DFT results

## BaTi4S8 [R-3m]
r²SCAN results
electric field gradient V$_{zz}$ at Ba: -11.8 ×10²¹ V/m²
asymmetry parameter η of the Ba EFG tensor: 0.00
unsigned quadrupole coupling constant (QCC) of Ba: 67.3 MHz
highest Ba NQR frequency: 33.6 MHz

## sillenite Bi$_{12}$AlO$_{20}$
r²SCAN results
plasma frequency ω$_p$: 1.01 eV
Fermi velocity v$_F$ (rms): 1.23 ×10⁵ m/s
electrical resistivity times electron MFP: 62.5 ×10⁻¹⁶ Ω m²

## Zr$_2$NiGa$_3$ [Cm]
r²SCAN results
remark: metallic, and in good metals electrons carry most of the heat
electronic thermal conductivity from the Wiedemann–Franz law at 300 K: 18 W/(m·K)
bulk-to-shear modulus ratio: 1.76
longitudinal elastic wave velocity (v$_l$): 5.58 km/s
transverse speed of sound: 3.17 km/s
mean sound speed: 3.53 km/s
θ$_D$: 412 K
κ$_L$,min: 1.0 W/(m·K)

## BaWS4 [P21/c]
HSE results
calculated minimum vertical gap between the valence and conduction bands: 2.56 eV
calculated band-gap energy (incl. SOC): 2.55 eV
calculated lowest direct bandgap including spin-orbit interaction: 2.55 eV

## cryolite-type sodium hexafluorochromate(III)
r2SCAN+U results
Bader volume averaged over Na sites: 8.1 Å³
Bader volume averaged over Cr sites: 7.4 Å³
Bader volume averaged over F sites: 14.9 Å³

## CaYAgIn [F-43m]
r²SCAN results
plasma frequency ω$_p$: 4.45 eV
Fermi velocity v$_F$ (rms): 5.86 ×10⁵ m/s
electrical resistivity times electron MFP: 15.4 ×10⁻¹⁶ Ω m²

## Y$_2$Ir$_3$CuGe$_4$ [P-4m2]
r²SCAN results
Bader volume averaged over Y sites: 15.3 Å³
Bader volume averaged over Ir sites: 23.4 Å³
Bader volume averaged over Cu sites: 14.0 Å³
Bader volume averaged over Ge sites: 15.5 Å³

## Ti$_6$Rh$_5$Pt [Immm]
r²SCAN results
mean Bader effective charge Q$_B$ of Ti: 1.41 e
mean Bader effective charge Q$_B$ of Rh: -1.36 e
mean Bader effective charge Q$_B$ of Pt: -1.70 e